Simulation summary

PBEsol predicts that NbBC [Cmcm, no. 63] has a crystal density of 6.90 g/cc and a total density of states (TDOS) at EF of 0.24 per eV per atom.
r2SCAN+rVV10 predicts that Tl2SiSe3 [P-1, no. 2] has a crystal density of 6.53 g/cc, an energy relative to competing phases of -7 meV/atom and an E_coh of 3.49 eV atom⁻¹. In experiments on it, the density is 6.49 g/cm³ (triclinic, X-ray density).
r2SCAN+rVV10 predicts that RbNaTe [Pnma, no. 62] has a crystal density of 3.69 g/cc, an energy relative to competing phases of -48 meV/atom and an E_coh of 2.70 eV atom⁻¹.
PBEsol predicts that LuNiSn4 [Cmcm, no. 63] has a crystal density of 8.93 g/cc and a total density of states (TDOS) at EF of 0.35 per eV per atom.